First-principles data

compound  case  method  remark  initial-state Ga 1s core-level shift (CLS) from the mean Ga binding energy in the defect-free film [eV]  initial-state contribution to the Ga 1s binding energy shift, referenced to the same atom with no defect present [eV]
a-InGaZnO4 obtained at a quenching rate of 270 K ps⁻¹  Ga atom (bonded to 4 O; 3.45 Å from the defect) at an O vacancy (charge +2; the missing O was bonded to 2 In and 1 Ga; nearest metals Ga at 2.1 Å, In at 2.4 Å, In at 2.8 Å, Ga at 3.5 Å and In at 3.8 Å)  r2SCAN  not checked against measurements; a learned potential made the glass; includes a lasting rearrangement of the glass; without the cell's charged background, about 0.2 eV higher per unit of positive charge; with the core hole its sign may differ  -0.30  -0.07